| Crystal | System | Method | Remark | Lower limit of log10 of the uptake rate on TiN(100) over that on Si3N4 (350 °C) | Upper limit of log10 of the uptake rate on TiN(100) over that on Si3N4 (350 °C) |
|---|---|---|---|---|---|
| clean TiN(100) slab versus an a-Si₃N₄ slab with mixed termination (4.3 NH₂ + 4.3 NH per nm²) | initial uptake of bis(ethylcyclopentadienyl)ruthenium after the inhibitor bis(dimethylamino)dimethylsilane (100 Pa; a layer with a one-molecule gap in each cell wherever it stays), precursor partial pressure 10 Pa | transition-state theory on optB88-vdW//r2SCAN+rVV10 (no better than guessing on published processes) | r2SCAN+rVV10 missed its lab check on sticking probabilities; first steps on ideal surfaces, not a film's selectivity; one patch of a glass that a learned potential made; the limits are for a further step that takes 1 s or no time; the slab has a lower form; this approach missed its lab check on selectivity; uptake on Si3N4 is rough; uptake on TiN(100) is rough | 9.8 | 11.8 |